First-principles data

Calculations on GdAu3O6 (I4_1/a) with r²SCAN yield an E_f of -1.10 eV per atom.
Calculations on Y3Pd7Au2 (P4/mmm) with r2SCAN+rVV10 yield an E_f of -0.88 eV per atom.
Calculations on AlSbAs2 (Pnma) with r2SCAN+rVV10 yield an E_f of -0.21 eV per atom.
With r²SCAN, we obtain for Ta10Ga5GeC2 (Pmma) an E_f of -0.47 eV per atom.